{"formula": "Ta10Ga6N", "sg": "No. 162", "xc": "DFT-r2SCAN", "Δa/a (%) per 1% ΔV/V": 0.32, "relative change in cell parameter c (%) for a relative volume change of 1%": 0.35}
{"formula": "ordered Mg0.5Zn0.5Se", "sg": "No. 160", "xc": "r2SCAN+rVV10", "Δa/a (%) per 1% ΔV/V": 0.34, "relative change in cell parameter c (%) for a relative volume change of 1%": 0.32}